Computed values

Within vdW-DF-cx, Zr2PdNiZn2In2 [P-4m2] is found to have a formation energy of -0.38 eV atom⁻¹.

InPO4 (indium orthophosphate) [I-4] (at the lattice parameters of GaPO4) was studied in B1WC, where its calculated band gap equals 5.16 eV. Experimentally, unstrained InPO4 (Cmcm) has a band gap of 3.8 eV.

Within HISS+SOC, NaIrSeS [Cm] is found to have an atomic volume of 19.1 A^3/atom.

Within WC, MoCo3 [Pm-3m] is found to have a magnetic moment of 0.08 μB per atom.

Pd5Au [P4/mmm] was studied in PBEsol, where its lowest optical-branch frequency at the BZ center (negative for an imaginary mode) equals 63.82 cm^-1.

W2NbIr [P42/mmc] was studied in SevenNet-l3i5 (machine-learned potential), where its elastic stiffness constant C44 equals 45.91 GPa, its ν (Hill average) equals 0.375, its longitudinal wave velocity of the polycrystalline aggregate equals 4.808 km s⁻¹, its vt (polycrystal) equals 2.150 km s⁻¹ and its θD^el equals 284.8 K.

Within r²SCAN, Zr2CrN [R-3m] is found to have a theoretical density of 6.135 g/cm³, an average nearest-neighbor distance of 2.467 Å, a lattice parameter a of 3.226 Å, a unit cell dimension c of 22.39 Å and an avg. NN distance at the Cr site (12 neighbors) of 3.147 Å.

LaNiPdAs2 [I-4m2] (+1.5% (110) biaxial strain) was studied in rMS-RPBEl, where its D(E) averaged from about 0.2 eV below to about 0.2 eV above EF equals 0.421 states/eV per atom, its strain energy equals 3.507 meV atom⁻¹ and its avg. in-plane stress (+ = tension) equals 1.990 GPa.